the gas-phase dissociative electron attachment e⁻ + Sc(SH)3 → Sc(SH)2⁻ + SH
functional: ωB97M-V//ωB97X-D3(BJ)
remark: not checked against measurements
thermodynamic energy threshold E_thr at 0 K: 2.41 eV

sinoite (Si2N2O), defect pair of a H interstitial defect and N on the O site (H_{i}–N_{O}), charge -1, spin 1/2, about Cs symmetry, nucleus: Si with 4 N at 1.70 to 1.82 Å, with the most spin, mean of 2 alike
functional: HSE06
remark: this charge is never the stable one; the isotropic part lacks core polarization
²⁹Si isotropic hyperfine coupling constant: -86.5 MHz
anisotropic HF interaction constant b for ²⁹Si (defined by A∥ = a + 2b): -18.5 MHz

Zr_ads on Si-terminated C49-ZrSi2(021), bulk-truncated surface
functional: r2SCAN + transition-state theory with r2SCAN vibrations
remark: this method missed its lab check on pure metals' adatoms; a lower form of the defect may exist; uses lower magnetic states in which it wasn't relaxed; another, rearranged cut of this plane is lower; this ideal face wouldn't be stable in equilibrium
lg D_defect (D in cm²/s, 300 °C, along [100]): -13.8
lg(δD) for surface mass transport parallel to [100], δD in cm³/s, T = 100 °C, stoichiometric crystal: -54.7
lg(δD) for surface mass transport parallel to [100], δD in cm³/s, T = 300 °C, stoichiometric crystal: -38.8
lg(δD) for surface mass transport parallel to [100], δD in cm³/s, T = 400 °C, stoichiometric crystal: -34.4

uncovered (0001) face of ruthenium, Cl atom (in ClSi; bonded to Si) of reacted SiCl2 (split into ClSi (on Ru) and Cl (on Ru)), θ = 0.99 nm⁻²
functional: RPBE ΔSCF on r2SCAN+rVV10 geometries
remark: not checked against measurements; other products may be lower
Cl 2p3/2 core-level shift (CLS) from Cl bound to Si in gas-phase SiCl2 after conversion to the vacuum scale by adding the adsorbate-free surface's work function: -2.30 eV

amorphous TiO2 with 4.1 OH per nm², reaction O-H* + Ru(tmm)(CO)3 → O-Ru(CO)3(tmm·H)* (Ru(tmm)(CO)3 = tricarbonyl(trimethylenemethane)ruthenium) at a full inhibitor layer of aniline (bound by aniline + OH* → C6H6N* + H2O; 2.7 per nm²), 1.46 nm² cell, gas at 10 Pa
functional: transition-state theory on rev-vdW-DF2//r2SCAN+rVV10
remark: not checked against measurements; an unconfirmed saddle; one patch of a glass that a learned potential made; other bonds change too; with estimated vibrations
decadic logarithm of the reverse reaction rate constant, k in s⁻¹, at 250 °C: -3.9

Pca2₁ ZrO2 with Ca on 6.25% and W on 6.25% of the cation sites, stress-free, Zr28Ca2W2O64 SQS supercell, one configuration
functional: LDA
remark: not checked against measurements
calculated band-gap energy (counting any defect levels): 2.58 eV

metal-insulator-metal structure with W(110) electrodes and an amorphous HfO2 dielectric, Hf atom (bonded to 4 O at 1.99 to 2.44 Å and 3 W at 2.92 to 3.69 Å; 2.7 Å into the amorphous HfO2 from the electrode's outer plane) in a stack
functional: LAK ΔSCF on r2SCAN geometries
remark: atoms' shifts narrowly missed their lab check; one small model of the interface; the stack has a lower, rebuilt form; a final state screened by an electron from the metal, up to 1 eV under the poorly screened one; the shift's zero is unsure by a few tenths of an eV; the frozen core made Hf's shifts 21% too large in test molecules
Hf 4f binding energy shift relative to the average in amorphous HfO2 at 3 to 5.5 Å from the metal: -0.82 eV

F_Si in tetragonal MoSi2(110) (Mo/Si termination, site depth 2.3 Å)
functional: rev-vdW-DF2
remark: this method missed its lab check on pure metals
substitution energy ΔE_sub (F source: HF gas minus 0.5 H2, Si sink: solid Si): 3.30 eV
segregation energy ΔE_seg referenced to a like site 4.5 Å beneath the surface (negative values favour this site): 0.01 eV

bare (100)-oriented silicon surface with asymmetric dimers in a primitive (2×2) pattern, surface Si atom (bonded to 3 Si, and to N of the adsorbate; 0.4 Å below the adsorbate-free surface's top heavy atom) beside intact adsorbed tBuNH2, θ = 0.85 nm⁻²
functional: r2SCAN on r2SCAN+rVV10 geometries
ground-state Bader charge of Si: 0.25 e
Bader charge on Si in the core-hole state, including the charge of the hole: -0.56 e

gaseous (diethylamino)trimethylsilane (SiMe3(NEt2)), C atom (bonded to 2 H, N and C; one of 2 alike), molecule in isolation
functional: r2SCAN ΔSCF on r2SCAN+rVV10 geometries
C 1s core-electron binding energy (CEBE) relative to vacuum after calibration to a single measured line: 291.10 eV
C 1s chemical shift referenced to the carbon atom bonded to 4 H in the free CH4 molecule: 0.26 eV
C 1s initial-state shift vs. C bound to 4 H in CH4(g): 1.18 eV
C 1s core-level shift minus its initial-state part, relative to C bonded to 4 H in gas-phase CH4: -0.92 eV

amorphous In-Ga-O with In:Ga = 1:5, O atom (bonded to 1 In and 2 Ga; 3.10 Å from the defect) at an O vacancy (charge 0; the missing O was bonded to 4 Ga; nearest metals Ga at 1.3 Å, Ga at 1.6 Å, Ga at 2.3 Å, Ga at 2.3 Å and Ga at 3.4 Å)
functional: r2SCAN
remark: such values missed their lab check; a learned potential made the glass
NQCC C_Q for ¹⁷O: 5.48 MHz
EFG asymmetry parameter η: 0.07

hydroxyl-covered hexagonal La2O3(0001) (OH coverage 10.0 nm⁻²), reaction O-H* + SiMe3(NMe2) → O-SiMe3* + HNMe2 (SiMe3(NMe2) = (dimethylamino)trimethylsilane), surface cell area 1.20 nm²
functional: rev-vdW-DF2//r2SCAN+rVV10
remark: r2SCAN+rVV10 missed its lab check on barriers; the slab has a lower form; the surface has many forms, and lower ones may exist
activation energy E_a referenced to the adsorbed state: 1.07 eV
ΔE_TS (vs. separated reactants): 0.40 eV

transition state for diffusion of B into the Al-terminated θ-CuAl2(001) surface, 1.4 boron atoms nm⁻², on the path linking the energetically preferred surface and subsurface (to 2.15 Å depth) positions
functional: rev-vdW-DF2
vertical position of B above the clean surface's outermost atoms: 0.71 Å
distance from the boron atom to its nearest copper neighbor: 2.02 Å
distance from the boron atom to its nearest aluminum neighbor: 2.07 Å
q_Bader(B): -1.42 e

clean C54-TiSi2(001) slab, surface Si atom (bonded to 2 Si and 4 Ti, and to C of the adsorbate; level with the adsorbate-free surface's top heavy atom) beside intact adsorbed CF3COOH, θ = 0.64 nm⁻²
functional: r2SCAN+rVV10
remark: the thin slab distorts; the surface is metastable, as it has a lower form
minimum Si–Si bond length: 2.51 Å
longest Si-Si bond distance: 2.53 Å
minimum Si–Ti bond length: 2.61 Å
maximum bond distance r_max(Si–Ti): 2.91 Å
interatomic distance of the Si-C bond (substrate to adsorbate): 1.99 Å

Pb2ZrTiO6 (R3m), Ru on Ti's site
functional: r2SCAN
remark: the spin is unsure
N_unpaired (q = +4): 0.0
N_unpaired (q = +3): 1
N_unpaired (q = +2): 2
N_unpaired (q = +1): 3
N_unpaired (q = 0): 2
N_unpaired (q = -1): 1

amorphous In-Ga-Zn-O (In:Ga:Zn = 3:1:1), O atom (bonded to 1 In and 3 Zn at 1.92 to 2.22 Å), pristine structure from quench run 2
functional: HSE06 on r2SCAN geometries
remark: such values missed their lab check; a learned potential made the glass
NQCC C_Q for ¹⁷O: 1.45 MHz

low-density amorphous InGaZnO4 (5.24 g/cm³), Ga atom (neighbours O at 1.83, 1.83, 1.85 and 1.92 Å; nearest metal Zn at 3.02 Å), pristine structure from quench run 6
functional: r2SCAN ΔSCF
remark: not checked against measurements; a learned potential made the glass
core-electron binding energy shift ΔCEBE of Ga 2p from the Ga mean in the defect-free film: -0.16 eV

an adlayer of NH2 on Si-terminated TaSi2(10-12), 1.53 nm² cell
functional: RPBE//rev-vdW-DF2
remark: not checked against measurements; the surface itself rearranges
average formation energy per adsorbed species at 5.9 per square nanometre, relative to NH3 and H2 in the gas phase: -0.41 eV
average formation energy per adsorbed species at 7.9 per square nanometre, relative to NH3 and H2 in the gas phase: -0.34 eV
average formation energy per adsorbed species at 9.8 per square nanometre, relative to NH3 and H2 in the gas phase: -0.16 eV
average formation energy per adsorbed species at 11.8 per square nanometre, relative to NH3 and H2 in the gas phase: -0.02 eV
average formation energy per adsorbed species at 15.7 per square nanometre, relative to NH3 and H2 in the gas phase: 0.27 eV

amorphous Ga-Zn-O with Ga:Zn = 5:1, O atom (bonded to 3 Ga; 4.00 Å from the defect) at an O vacancy (charge +2; the missing O was bonded to 3 Ga and 1 Zn; nearest metals Ga at 2.1 Å, Ga at 2.3 Å, Ga at 2.8 Å, Zn at 2.9 Å and Ga at 3.1 Å)
functional: LAK on r2SCAN geometries
remark: such values missed their lab check; a learned potential made the glass; includes a lasting rearrangement of the glass
NQCC C_Q for ¹⁷O: 5.33 MHz

a free-standing (0001) film of 8 cation layers cut from layered hexagonal (P63/mmc) GaN, indexed on a 3.3 × 3.3 × 4.7 Å cell, bare
functional: one-shot HSE06 on r2SCAN+rVV10 orbitals and geometries
remark: not checked against measurements; the k-mesh can miss a band edge
electron affinity from the bulk CBM, averaged over both surfaces: 2.84 eV

α-cristobalite SiO2(101) with a surface fluorine density of 4.9 nm⁻², etch step (*O)2SiF2 + HF(g) → (*O)SiF3 + *OH (HF breaking the Si-O back bond; once the site has reacted with 1 HF), cell area 1.63 nm²
functional: transition-state theory on HSE06-D3(BJ)//r2SCAN+rVV10
remark: r2SCAN+rVV10 missed its lab check on barriers
log base 10 of the number of barrier crossings per second per open site from the gas at 25 °C and 1 Torr: -14.0
log base 10 of the number of barrier crossings per second per open site from the gas at 250 °C and 1 Torr: -7.0
log base 10 of the number of barrier crossings per second per open site from the gas at 600 °C and 1 Torr: -3.3
log base 10 of the per-second reaction rate constant of the adsorbed species at 25 °C: -6.9

hafnium zirconium oxide (HfZrO4) (Pc), La atom occupying a Zr lattice site (La_{Zr}), polar orthorhombic phase, Hf and Zr in alternate (001) planes, charge +2, spin 3/2, about C1 symmetry, nucleus: Hf with 7 O at 2.02 to 2.32 Å, 5.11 Å from the atom with the most spin
functional: HSE06
remark: a lower, rearranged state exists; the ground state is unsure; the defect's images may have set the spin's place
Voronoi spin population of the atom: -0.012 electrons
s-projected spin magnetization within the atom's PAW sphere: -0.001 electrons
p-projected spin magnetization within the atom's PAW sphere: -0.001 electrons
d contribution to the site's PAW-sphere spin magnetisation: -0.012 electrons

P21/c monoclinic phase of ZrO2 with Sc dopants at 6.25% of cation sites and charge-neutralizing O vacancies at 1.56% of sites, +3% biaxial strain relative to the polar phase's (001) plane, lowest-energy orientation for this phase, one Zr30Sc2O63 SQS cell
functional: LDA
remark: not checked against measurements
average low-frequency dielectric constant at constant strain: 19.4
clamped out-of-plane static permittivity, with the long and twofold axes both in the film plane: 21.2
mean high-frequency relative permittivity: 5.22
ε_min^S (static, smallest principal value): 16.8
intermediate principal value of the clamped static dielectric tensor: 20.2
ε_max^S (static, largest principal value): 21.2

hydrogenated amorphous silicon nitride (SiN:H) with 20% H (modelled as Si44N62H26), reaction Si-N + CH3OH → Si-OCH3 + H-N of one molecule with one Si-N bond, at one 1.74 Å bond picked as typical, with the attacked Si bonded to 1 H and 3 N, and the leaving N to 3 Si at angles of 111° and 126° to the bond, in the product
functional: r2SCAN+rVV10
remark: the glass is a bond-switching model; the attacked bond doesn't fully break
Bader atomic charge Q of the attacked silicon centre: 3.02 e
q_Bader(leaving N): -2.05 e
Bader charge on the O atom of the molecule: -1.38 e
Bader charge on the transferred H atom: 0.47 e